Formula & Symmetry & System & Theory & Remark & Energy of substitution [eV] \\
\hline
CuHg2InS4 & Pmn21 & Pb substituting for Cu, 1 in 4 & LDA & doubtful: it includes the strain energy of another functional's geometry & 1.37 \\
Al2HgPo4 & I-4 & Br substituting for Po, site fraction 1/20 & PET-MAD-S 1.6 (machine-learned potential) & - & -1.02 \\